First-principles data

| Formula | Space group | Case | Functional | Remark | Result |
|---|---|---|---|---|---|
| C6H18N8O6S2 | P-1, #2 | -2.4% biaxial strain in the (001) plane | rVV10 | doubtful | harmonic mean of the directional hole effective masses 5.954 m₀ |
| tetragonal perovskite SrSnO3 | - | - | PBEsol | doubtful | harmonic mean of the directional hole effective masses 1.912 m₀ |
| HfZrSeO5 | Pm, #6 | -1.5% uniaxial strain along [010], other dimensions held | MVS | doubtful | harmonic mean of the directional hole effective masses 0.604 m₀ |
| SrBa2PbTe4 | P2/m, #10 | - | WC | - | harmonic mean of the directional hole effective masses 0.503 m₀ |
| Xe | Fm-3m | - | LDA | - | harmonic mean of the directional hole effective masses 0.977 m₀ |
| TlYbSe2 | P63/mmc | on the lattice of CsYbSe2 | PBEsol | 4f levels left out | harmonic mean of the directional hole effective masses 0.298 m₀ |
| RbFeO6I | P312 | at 20 GPa | PBEsol | doubtful: it relaxed to a cell whose proportions differ from the given one's by over 8% | harmonic mean of the directional hole effective masses 1.384 m₀; highest spin moment of any atom 1.629 μ_B |
| Au5YS4 | P-1, #2 | - | PBEsol | - | harmonic mean of the directional hole effective masses 0.712 m₀ |
| skippenite (Bi2Se2Te) | R-3m | +3.6% uniaxial strain along [0001], other dimensions held | r²SCAN+D3(BJ) | doubtful: two programs disagree under rev-vdW-DF2 | harmonic mean of the directional hole effective masses 0.681 m₀ |
| tetragonal PbTiO3 | - | +2.25% shear strain between [110] and [001] | r2SCAN | - | harmonic mean of the directional hole effective masses 0.542 m₀; strain energy per atom 1.084 meV per atom; τ 1.169 GPa |
| In3Al2B3P8 | P222, #16 | +1% biaxial strain in the (010) plane | LDA | - | harmonic mean of the directional hole effective masses 0.247 m₀ |
| AlGeTaO6 | P42nm, #102 | - | PBEsol | - | harmonic mean of the directional hole effective masses 1.621 m₀ |
| Sc2Ga2SnO8 | C2/m, #12 | - | PBEsol | doubtful | harmonic mean of the directional hole effective masses 3.386 m₀ |
| Cu2CdSiS2Se2 | C2 | +2.25% shear strain between [100] and [010] | r²SCAN+D4+SOC | - | harmonic mean of the directional hole effective masses 0.432 m₀; strain energy per atom 1.290 meV per atom; τ 0.900 GPa |
| PbTiAs2O8 | C2/m, #12 | - | WC | doubtful | harmonic mean of the directional hole effective masses 2.295 m₀ |
| ZnInGaSe3Te | P1 | +2.4% uniaxial strain along [100] | PBEsol | - | harmonic mean of the directional hole effective masses 0.238 m₀; strain energy per atom 1.564 meV per atom; stress along the uniaxial loading direction (positive for tension) 0.818 GPa |
| NaCu7O4 | C2/m, #12 | - | vdW-DF-cx | - | harmonic mean of the directional hole effective masses 1.040 m₀ |
| SbCl5 | P21/c | - | r²SCAN+D3(BJ) | - | harmonic mean of the directional hole effective masses 2.305 m₀ |
| C12H16Cl4N2O6Pt | P-1, #2 | at 4 GPa | r²SCAN+SOC | doubtful | harmonic mean of the directional hole effective masses 5.303 m₀ |
| In2Al5P3As4 | R3m, #160 | at 1 GPa | r2SCAN | - | harmonic mean of the directional hole effective masses 0.289 m₀ |
| Pb2Li2STeF2 | P4mm | - | GLLB-SC | - | harmonic mean of the directional hole effective masses 0.495 m₀ |
| Pb3O4 | Pbam | -0.5% uniaxial strain along [100] | r²SCAN+rVV10 | - | harmonic mean of the directional hole effective masses 0.436 m₀; strain energy per atom 0.095 meV per atom; stress along the uniaxial loading direction (positive for tension) -0.388 GPa |
| SnHg3Se4 | I-42m | - | r2SCAN | doubtful: the gap is so narrow that the bands may be inverted | harmonic mean of the directional hole effective masses 0.722 m₀ |
| MgCu2SiSe4 | Pmn21, #31 | +1.5% biaxial strain in the (010) plane | PBEsol | doubtful | harmonic mean of the directional hole effective masses 0.359 m₀ |